Computed values

HSE06 predicts that interstitial O close to the a-Al2O3/(-201)-oriented β-Ga2O3 interface (4.2 Å into the β-Ga2O3 from interface 1, bonded to 2 O at charge +2, bonded to 3 Ga at charge -2) (remark: one site in one model) has a M_tot (spin) for charge state 0 of 0.00 Bohr magnetons, a nearest-neighbour distance of the O atom (O–O), q = 0 of 1.414 Å and an IAO charge of the O atom, charge state 0 of -0.42 e.
r2SCAN+rVV10 gives a wurtzite Al0.67Sc0.33N(0001) film sandwiched between two Mo(110) electrodes under short-circuit boundary conditions (8 cation planes thick, ordered alloy with zigzag chains of the rarer cation, bcc Mo strained to fit the film, abrupt single-domain model, with Sc in place of all the outermost cations at its top interface, polarized toward the top interface, at the interface that the polarization points away from) (remark: not checked against measurements) an area-normalised count of contacts from film scandium to electrode molybdenum of 15.7 per nm², a minimum d(Sc–Mo) across the interface (film Sc, electrode Mo) of 2.75 Å and an average Sc–Mo contact length (Sc in the film, Mo in the electrode) of 3.29 Å.